Simulation summary

| Compound | Space group | Case | Theory | Remark | Result |
|---|---|---|---|---|---|
| Zn2SSe | P-4m2 | +1.6% biaxial strain in the (001) plane | r²SCAN | - | energy relative to the unstrained structure 2.857 meV atom⁻¹; direction-averaged in-plane stress σip (positive for tension) 1.334 GPa |
| monoclinic GaAl₂InAsSb₃ | Pm | - | r2SCAN+D3(BJ) | - | formation enthalpy -0.26 eV atom⁻¹ |
| CuScSe2 | I-42d | - | PBEsol+U | - | atomic volume 23.9 Å3/atom |
| monoclinic BeHgS₂ (beryllium mercury sulfide) | Cm | +1.5% (001) biaxial strain, out-of-plane dimension fixed | PET-OMat-S (machine-learned potential) | - | energy relative to the unstrained structure 3.867 meV atom⁻¹; direction-averaged in-plane stress σip (positive for tension) 2.035 GPa |
| tetragonal intermetallic Pt₂CoAl₃ | P4/mmm | +1.5% [110] uniaxial strain | r²SCAN | - | lowest zone-centre optic mode frequency (negative when imaginary) 50.30 cm⁻¹ |
| rhombohedral NbLi₃Se₃Te | R3m | - | PET-OMAD-S (machine-learned potential) | - | lowest zone-centre optic mode frequency (negative when imaginary) 37.27 cm⁻¹ |
| BaSr3Mg2As4 | Cm | +1.5% uniaxial strain along [001], other dimensions held | PBEsol | without LO-TO splitting | maximum zone-center phonon frequency (no LO-TO splitting) 273 cm⁻¹ |
| BaCaIn2Al2Te8 | P422 | -2% biaxial strain in the (001) plane | HSE06 | - | computed bandgap 1.31 eV |
| CsMgCuSe2 | Cmme | - | r²SCAN | without LO-TO splitting | maximum zone-center phonon frequency (no LO-TO splitting) 340 cm⁻¹ |
| CaMnSe2O8 | C2/m | on the lattice of CaMnS2O8 | SCAN+rVV10 | - | computed bandgap 1.38 eV |
| cubic intermetallic Hf₂VW | Fm-3m | constrained to the Nb₂VW lattice | optPBE-vdW | - | density of states N(E) averaged over approximately EF ± 0.2 eV 1.421 states/eV per atom; Fermi-surface average of vF 3.907 10⁵ m/s; spin polarization P close to the Fermi level -12.54 %; maximum site-projected spin moment 1.604 Bohr magnetons |
| rhombohedral Ba₃Sc₄O₉ (barium scandium oxide) | R-3 | - | MACE-MPA-0+D3(BJ) (machine-learned potential) | without LO-TO splitting | maximum zone-center phonon frequency (no LO-TO splitting) 709 cm⁻¹ |